Crystal, Space group, Functional, Remark, Result
ZnAuNi2, I4/mmm, r²SCAN, "doubtful: the average over energy may be far from the value at the Fermi level itself, and can even change the other way", density of states within about 0.2 eV of the Fermi level 0.831 states/eV per atom
In2Li2SiS6, Cc, MACE-MPA-0+D3(BJ) (machine-learned potential), -, shear modulus (Hill average) 19.28 GPa; Young's modulus (Hill average) 48.96 GPa; Poisson's ratio (Hill average) 0.270; longitudinal speed of sound in a polycrystal 4.315 km/s; transverse speed of sound in a polycrystal 2.424 km/s; elastic Debye temperature 289.5 K